Simulation summary

Task: estimate the HSE06 result for a H interstitial defect complexed with a Hf-for-Al substitution in AlN (aluminum nitride) (charge +1, spin 1/2, about Cs symmetry, nucleus: N with 4 Al at 1.90 to 1.92 Å and 1 H at 2.05 Å, 2.05 Å from the atom with the most spin, mean of 2 alike) (remark: this charge is never the stable one).
Answer: ¹⁴N HFC principal value Aii (lowest in magnitude) 8.80 MHz, nitrogen-14 hyperfine interaction tensor eigenvalue with the middle absolute value 8.83 MHz, principal ¹⁴N hyperfine coupling constant of largest magnitude 22.4 MHz and core polarisation term of the ¹⁴N isotropic HFCC -4.16 MHz